Computed values

Calculations on PbTi$_4$SiN$_2$ (P2/m) with HSE06 yield a formation energy of -1.03 eV per atom.
Calculations on BiGa$_4$Nb$_4$Sb$_3$ (I4mm) (keeping the Nb$_4$Si$_4$BiSb$_3$ lattice) with PBEsol yield a density of states within about 0.4 eV of the Fermi level of 0.468 states/eV per atom.
Calculations on TiTa2NiAl8 (Pmm2) with r²SCAN yield a calculated band gap of 0.00 eV.
Calculations on Rh$_5$Ir$_5$Mn$_2$ (Pmmm) (+3% shear, axes [010] and [100]) with PBEsol yield a density of states within about 0.4 eV of the Fermi level of 1.037 states/eV per atom, a spin polarisation near the Fermi level of 22.17 %, a largest spin moment on one atom of 2.542 μB, an energy relative to the unstrained cell of 8.988 meV/atom and a shear stress of 7.035 GPa.